When orthorhombic Ga₂InP₄H₃ in Cmc2₁, #36 is calculated with the Wannier-Mott model (on r²SCAN's masses and permittivity), the Wannier-Mott exciton radius is 27.7 Å and the exciton binding energy in the hydrogenic Wannier model is 0.035 eV.
When monoclinic Ga₄Cu₂Te₇ in C2, #5 is calculated with the Wannier-Mott model (on r²SCAN's masses and permittivity), the Wannier-Mott exciton radius is 76.9 Å and the exciton binding energy in the hydrogenic Wannier model is 0.009 eV.
We ran the Wannier-Mott model (on r²SCAN's masses and permittivity) on monoclinic CsGe₂Br₅ in P2₁/m, #11 and found that its Wannier-Mott exciton radius is 7.7 Å and its exciton binding energy in the hydrogenic Wannier model is 0.208 eV.
When wurtzite-stannite Cu2CdGeS4 in Pmn21 is calculated with the Wannier-Mott model (on r²SCAN's masses and permittivity), the Wannier-Mott exciton radius is 36.3 Å and the exciton binding energy in the hydrogenic Wannier model is 0.025 eV.
We ran the Wannier-Mott model (on r²SCAN's masses and permittivity) on Na2ZnGe5 in I-42d and found that its Wannier-Mott exciton radius is 50.2 Å and its exciton binding energy in the hydrogenic Wannier model is 0.008 eV.
We ran the Wannier-Mott model (on r²SCAN's masses and permittivity) on tetragonal ordered In₀.₅Al₀.₅N in I4̄2d, #122 and found that its Wannier-Mott exciton radius is 20.6 Å and its exciton binding energy in the hydrogenic Wannier model is 0.063 eV.
We ran the Wannier-Mott model (on r²SCAN's masses and permittivity) on monoclinic antimony telluroiodide in C2/m, #12 and found that its Wannier-Mott exciton radius is 26.8 Å and its exciton binding energy in the hydrogenic Wannier model is 0.026 eV.
We ran the Wannier-Mott model (on r²SCAN's masses and permittivity) on hexagonal tungsten sulfoselenide in P6̄m2, #187 and found that its Wannier-Mott exciton radius is 17.3 Å and its exciton binding energy in the hydrogenic Wannier model is 0.039 eV.